First-principles data

We ran SevenNet-l3i5 (machine-learned potential) on In5NiRh4 (P4/mmm, No. 123) and found that its mean atomic volume is 17 Å³/atom.
When Au2GaSb (I-42d) is calculated with PET-OMat-S (machine-learned potential), the mean atomic volume is 23 Å³/atom.
We ran PET-MAD-S 1.6 (machine-learned potential) on GeC2Sn3Si2 (P1, No. 1) and found that its mean atomic volume is 19 Å³/atom.
We ran HSE on Pd2SnPbF12 (R-3m) and found that its mean atomic volume is 14 Å³/atom.
We ran r2SCAN+SOC on AlRh2Mg (P4/mmm, No. 123) and found that its mean atomic volume is 14 Å³/atom.
We ran GGA-PBEsol on Cd4Te2SSe (Cm) and found that its mean atomic volume is 30 Å³/atom.
We ran MACE-MPA-0 (machine-learned potential) on In2V4CN (P-3m1, No. 164) and found that its mean atomic volume is 13 Å³/atom.
When IrPd2Sn4 (R-3m) is calculated with PET-OMat-S (machine-learned potential), the mean atomic volume is 22 Å³/atom.
When VSe2 (R3m, No. 160) is calculated with HSE06+D3, the mean atomic volume is 20 Å³/atom.
We ran r2SCAN+D3(BJ)-ATM on Ga2AuRhSr (P4/nmm, No. 129) and found that its mean atomic volume is 20 Å³/atom.
When LaCaSi2 (Cmcm, No. 63) is calculated with r²SCAN, the mean atomic volume is 25 Å³/atom.
When NiRhMg4 (P4/mmm, No. 123) is calculated with GGA-PBEsol, the mean atomic volume is 17 Å³/atom.
We ran GGA-PBEsol on W2Si3Ge (Amm2) and found that its mean atomic volume is 14 Å³/atom.
We ran SevenNet-0 (machine-learned potential) on LaInO (P4/nmm) and found that its mean atomic volume is 24 Å³/atom.
We ran SevenNet-0 (machine-learned potential) on ZnNiY2 (P4/mmm, No. 123) and found that its mean atomic volume is 21 Å³/atom.
We ran MACE-MPA-0 (machine-learned potential) on Y2CaSr3O6 (Cm, No. 8) and found that its mean atomic volume is 16 Å³/atom.
We ran PET-OMAD-S (machine-learned potential) on Ag3Au5Sn (Imm2) and found that its mean atomic volume is 17 Å³/atom.
We ran rev-vdW-DF2 on Ga2Pt4CdMg (Cmmm, No. 65) and found that its mean atomic volume is 16 Å³/atom.
When Mn6MoTi5 (Immm, No. 71) is calculated with r²SCAN, the mean atomic volume is 13 Å³/atom.
When BaSrGeS4 (P21/m) is calculated with r²SCAN, the mean atomic volume is 27 Å³/atom.
When BiIn4Sb3S8 (R-3m, No. 166) is calculated with GGA-PBEsol, the mean atomic volume is 24 Å³/atom.
We ran r²SCAN on WMo (P4/nmm) and found that its mean atomic volume is 16 Å³/atom.
When RhMnZrGe (F-43m, No. 216) is calculated with HSE, the mean atomic volume is 15 Å³/atom.
We ran PET-OMAD-S+D3(BJ) (machine-learned potential) on Ti2HfMg3N6 (C2/m, No. 12) and found that its mean atomic volume is 10 Å³/atom.
We ran PET-OMat-S (machine-learned potential) on AlNi8 (I4/mmm, No. 139) and found that its mean atomic volume is 11 Å³/atom.
When zinc blende CoN is calculated with LDA, the mean atomic volume is 9 Å³/atom.
When Ni5Pd2Co (C2/m, No. 12) is calculated with r²SCAN, the mean atomic volume is 12 Å³/atom.
We ran HSE06+D3 on CaS2O6 (R3, No. 146) and found that its mean atomic volume is 17 Å³/atom.
When Y2Pd6B (R-3m) is calculated with PET-MAD-S 1.6 (machine-learned potential) (remark: doubtful), the mean atomic volume is 16 Å³/atom.
We ran rVV10 on SnTiZr2S2Se6 (P1, No. 1) and found that its mean atomic volume is 25 Å³/atom.
We ran GGA-PBEsol on Al2Cu3Ti (P63/mmc, No. 194) and found that its mean atomic volume is 13 Å³/atom.
When Ca2SrTe3 (Immm, No. 71) is calculated with vdW-DF3-opt2, the mean atomic volume is 33 Å³/atom.